DFT results

| formula | symmetry | functional | Re ε_r at 633 nm wavelength | optical dielectric constant (imaginary part, 633 nm) |
|---|---|---|---|---|
| BiZrS2 | C2/c | r2SCAN | -0.85 | 7.1 |
| Ca2RhGa3 | P6_3/mmc | r2SCAN | 2.2 | 21 |
| SrAlSi | P-6m2 | r2SCAN | 8.8 | 5.0 |
| Hf2NbBi | P4/mmm | r2SCAN | 6.3 | 23 |
| Ni3Ge2 | Pnma | r2SCAN | -5.4 | 15 |
| LaRuPdSi2 | I-4m2 | r2SCAN | -2.2 | 20 |
| CaGa3 | P6_3/mmc | r2SCAN | -15 | 29 |
| VPtGa | Cmmm | r2SCAN | 6.0 | 19 |
| FeCo2CuN | P4/mmm | r2SCAN | 5.2 | 16 |
| La8RuAl2 | C2/m | r2SCAN | -3.9 | 25 |
| Sc2PtGa3 | Fmmm | r2SCAN | 2.9 | 22 |
| Tl5Cu14Se10 | C2/m | r2SCAN | 11 | 9.7 |
| YIr2AlB | Cmcm | r2SCAN | 1.9 | 16 |
| BaCoSi2 | R-3m | r2SCAN | -0.80 | 8.5 |
| La5Ga2Ge5 | C2/m | r2SCAN | 2.1 | 21 |
| YRhPd2Ga4 | R-3m | r2SCAN | -3.6 | 15 |
| Cu3InS4 | I-42m | r2SCAN | 0.73 | 0.62 |
| ScTi2Pd8 | C2/m | r2SCAN | 5.4 | 26 |
| tantalum | Im-3m | r2SCAN | -4.7 | 6.3 |
| Cu5AgAu6 | Immm | r2SCAN | -9.6 | 6.7 |
| NiPd | Pmma | r2SCAN | -11 | 20 |
| ordered SnTe0.5S0.5 | R-3m | r²SCAN+rVV10 | 7.4 | 55 |
| Ru4RhGa5 | P4/mmm | r2SCAN | 1.6 | 7.0 |
| SrNiGa6 | P4/mmm | r2SCAN | -1.4 | 22 |